{"compound": "W3Co3SnGeSi2", "space_group": "Pm, monoclinic", "method": "PET-OMat-S (machine-learned potential)", "E_form [eV atom⁻¹]": 0.01}
{"compound": "AuBS2", "space_group": "P3m1, trigonal", "method": "PBEsol", "E_form [eV atom⁻¹]": 0.09}
{"compound": "Pb2HfTiO6", "space_group": "P4/mmm, tetragonal", "method": "PBEsol", "E_form [eV atom⁻¹]": -2.42}
{"compound": "CSi2O6", "space_group": "C2, monoclinic", "method": "SevenNet-l3i5 (machine-learned potential)", "E_form [eV atom⁻¹]": -2.12}
{"compound": "Ru2CoNiSi8", "space_group": "P4mm, tetragonal", "method": "r²SCAN", "remark": "doubtful: it includes the strain energy of another functional's geometry", "E_form [eV atom⁻¹]": -0.33}
{"compound": "Sr2SnTiO6", "space_group": "Fm-3m", "method": "AM05", "E_form [eV atom⁻¹]": -2.76}
{"compound": "ZrTi2VSi4", "space_group": "Pmmm, orthorhombic", "method": "PET-OMat-S (machine-learned potential)", "E_form [eV atom⁻¹]": -0.44}
{"compound": "CaCu3Pt4O12", "space_group": "Im-3", "method": "MACE-MPA-0 (machine-learned potential)", "E_form [eV atom⁻¹]": -0.89}
{"compound": "HfSnS4", "space_group": "C2/c, monoclinic", "method": "SCAN", "remark": "doubtful: it includes the strain energy of another functional's geometry", "E_form [eV atom⁻¹]": -0.96}
{"compound": "Pb2ZrTiO6", "space_group": "Pmm2, orthorhombic", "method": "PBEsol", "E_form [eV atom⁻¹]": -2.48}
{"compound": "ordered PbS0.6Te0.4", "space_group": "I-4m2, tetragonal", "method": "PBE", "E_form [eV atom⁻¹]": -0.30}
{"compound": "Mg2HfGeO6", "space_group": "R3, rhombohedral", "method": "vdW-DF-cx", "remark": "doubtful: it includes the strain energy of another functional's geometry", "E_form [eV atom⁻¹]": -2.81}
{"compound": "CoAg", "space_group": "Pm-3m", "method": "PBE", "E_form [eV atom⁻¹]": 0.55}
{"compound": "LuNbSe6", "system": "two-dimensional crystal", "method": "LDA", "E_form [eV atom⁻¹]": -0.84}
{"compound": "Zn3P2", "space_group": "Pn-3m, cubic", "method": "PBEsol", "E_form [eV atom⁻¹]": 0.01, "measured": "Zn3P2 (P42/nmc): formation enthalpy -165.3 kJ/mol, or -0.34271 eV/atom (298 K)"}
{"compound": "chalcopyrite AgInSe2", "method": "rSCAN", "remark": "doubtful: it includes the strain energy of another functional's geometry", "E_form [eV atom⁻¹]": -0.52, "measured": "formation enthalpy -241.8 kJ/mol, or -0.6265 eV/atom"}
{"compound": "CdI2-type FeBr2", "space_group": "P-3m1", "method": "vdW-DF", "E_form [eV atom⁻¹]": -0.81, "measured": "formation enthalpy -248.9 kJ/mol (298.15 K, solution calorimetry)"}
{"compound": "YScSi2O7", "space_group": "C2", "method": "MS2", "remark": "doubtful: it includes the strain energy of another functional's geometry", "E_form [eV atom⁻¹]": -3.22}
{"compound": "B2 CoGa", "method": "WC", "E_form [eV atom⁻¹]": -0.31, "measured": "formation enthalpy -71 kJ/mol (B2)"}
{"compound": "Pb2HfSnO6", "space_group": "P4/mmm", "method": "SevenNet-l3i5 (machine-learned potential)", "E_form [eV atom⁻¹]": -1.96}
{"compound": "ScAl3N4", "space_group": "Pm", "method": "PET-MAD-S 1.6 (machine-learned potential)", "E_form [eV atom⁻¹]": -1.66}
{"compound": "FeP2F12", "space_group": "I-42d, tetragonal", "method": "PBE+U", "E_form [eV atom⁻¹]": -2.84}
{"compound": "ordered HgSe0.5Te0.5", "space_group": "P3m1, trigonal", "method": "SevenNet-0 (machine-learned potential)", "E_form [eV atom⁻¹]": -0.19}
{"compound": "Ge2ZrTiO6", "space_group": "Fm-3m", "method": "PBEsol", "E_form [eV atom⁻¹]": -2.11}
{"compound": "Sc4InN5", "space_group": "I4/m", "method": "PET-OMat-S+D3(BJ) (machine-learned potential)", "E_form [eV atom⁻¹]": -1.66}
{"compound": "LiMgGa2Ge2", "space_group": "P3m1", "method": "PET-OMat-S (machine-learned potential)", "E_form [eV atom⁻¹]": -0.14}
{"compound": "ZrSi3C2Ge2", "space_group": "R3m, rhombohedral", "method": "PET-OMat-S (machine-learned potential)", "E_form [eV atom⁻¹]": 0.11}
{"compound": "CaAl2HfO6", "space_group": "P4/mmm", "method": "PBE", "E_form [eV atom⁻¹]": -2.89}
{"compound": "NbPCl", "space_group": "R3m, rhombohedral", "method": "LDA", "E_form [eV atom⁻¹]": -0.83}
{"compound": "PtGe2", "space_group": "Pnnm, orthorhombic", "method": "RPBE", "remark": "doubtful: it includes the strain energy of another functional's geometry", "E_form [eV atom⁻¹]": -0.29}
{"compound": "YTlGe", "space_group": "Cmcm, orthorhombic", "method": "PBE", "E_form [eV atom⁻¹]": -0.40}
{"compound": "Hg4SSeTe2", "space_group": "Pm, monoclinic", "method": "MACE-MPA-0 (machine-learned potential)", "E_form [eV atom⁻¹]": -0.16}